Ga<sub>3</sub>AlBa<sub>2</sub>Se<sub>8</sub> (Pm) by r2SCAN -> effective mass of electrons 0.43 mₑ
Sn<sub>2</sub>Cu<sub>2</sub>Pd<sub>3</sub>Ni (Pmmm) by r2SCAN+rVV10 -> cell volume per atom 14.6 Å^3/atom
Ni<sub>2</sub>CoW (I4/mmm), (100) face, d<sub>slab</sub> = 5.2 Å by r2SCAN-L -> total magnetic moment per atom 0.24 μB per atom
MoUB<sub>4</sub> (Cmmm), Ta<sub>U</sub>, 1 out of 4 by TM (remark: doubtful) -> total spin moment m<sub>s</sub> of the cell 1.508 μB
CaIr2Ge2 (I4/mmm), neutral Ge vacancy, 25-atom cell by HSE06 -> DOS within ~0.4 eV of E<sub>F</sub> 0.331 states/eV per atom
K2InGaTe4 (I-4) by r2SCAN (remark: doubtful: the cell and its end members may not have kept one structure) -> excess enthalpy over a mechanical mixture of I-42d KGaTe<sub>2</sub> and I-42d KInTe<sub>2</sub> 1.547 meV per atom
HfPb<sub>5</sub>BaO<sub>8</sub> (Immm) by SevenNet-0 (machine-learned potential) -> Debye temperature from elastic wave velocities 243.0 K
GaFrS<sub>2</sub> (C2/c), (001) face, d<sub>slab</sub> = 8.2 Å by PBEsol -> E<sub>vac</sub> − E<sub>VBM</sub> 5.32 eV
AlInPt<sub>2</sub>Mg<sub>4</sub> (P-6m2), Cd<sub>In</sub>, 1 out of 4 by r2SCAN+SOC -> DOS within ~0.4 eV of E<sub>F</sub> 0.327 states/eV per atom
Au2Cu (Pnma), (010) surface, 6.0 Å film by MACE-MPA-0 (machine-learned potential) -> surface formation energy 0.94 J/m^2
Ag<sub>3</sub>Au<sub>2</sub> (I4/mmm), Li<sub>Ag</sub> (next to 8 Ag and 4 Au), 1 out of 15 by r2SCAN+SOC -> DOS within ~0.4 eV of E<sub>F</sub> 0.241 states/eV per atom
Al<sub>3</sub>Ga<sub>4</sub>As<sub>7</sub> (C2), neutral V<sub>Al</sub> (site 2 of 2), relative to the pure elements, supercell of 56 atoms by LDA (remark: doubtful: it includes the strain energy of another functional's geometry) -> defect formation energy 3.93 eV
GaRh<sub>2</sub>V (I4/mmm) by r2SCAN+rVV10 -> DOS within ~0.4 eV of E<sub>F</sub> 0.617 states/eV per atom, spin polarization P close to the Fermi level 46.01 %, maximum site-projected spin moment 0.835 μB
AlHf<sub>2</sub>Si<sub>2</sub> (Immm), (100) face, d<sub>slab</sub> = 7.7 Å by HISS -> work function 4.36 eV
ZnRuZr<sub>2</sub> (P4/mmm) by TASK (remark: doubtful) -> avg. Fermi velocity v<sub>F</sub> 3.800 10⁵ m/s
Mg3Sc4Cu (P4/mmm) by HSE06 -> DOS within ~0.4 eV of E<sub>F</sub> 0.657 states/eV per atom